amorphous Ga-Zn-O with Ga:Zn = 1:1, O atom (bonded to 3 Ga; 3.57 Å from the defect) at interstitial H (charge -1; as a hydroxyl; nearest metals Zn at 2.4 Å, Zn at 2.5 Å, Ga at 2.6 Å, Zn at 2.7 Å and Ga at 2.9 Å) | LAK on r²SCAN geometries (remark: such values missed their lab check; a learned potential made the glass; metals trap two of the electrons) | ¹⁷O NMR quadrupolar coupling parameter C_Q: 5.30 MHz
amorphous In-Ga-O with In:Ga = 1:2, O atom (bonded to 1 In and 2 Ga at 1.97 to 2.12 Å), defect-free, quenched sample 4 | r²SCAN (remark: such values missed their lab check; a learned potential made the glass) | ¹⁷O NMR quadrupolar coupling parameter C_Q: 5.05 MHz | electric-field-gradient (EFG) asymmetry η: 0.41